formula  space group  system  theory  result
La₂O₁₁Ti₄  Cmmm  -  r2SCAN+U  ρ_calc 5.10 g/cm³; energy relative to competing phases 41 meV/atom
NiTc2O8  C2/c  -  HSE06  calculated direct gap Eg^dir 4.10 eV
LuNi₄Sb₃Sc₂  P3m1  -  GGA-PBE  formation energy -0.71 eV/atom
Ba₂O₅Ti₂  P4/mmm  double counting: fixed, kelvin: 600  PBEsol+DMFT at 600 K with a fixed double counting, paramagnetic  gap in the paramagnetic DMFT spectral function 0.0 eV; DMFT mass enhancement 1.5; coefficient of the T-linear electronic heat capacity per formula unit in DMFT 21.1 mJ/(mol K²); largest dynamically screened local magnetic moment along a single axis in the paramagnetic phase (DMFT) 0.3 μB; largest single-axis instantaneous local moment from dynamical mean-field theory 1.35 μB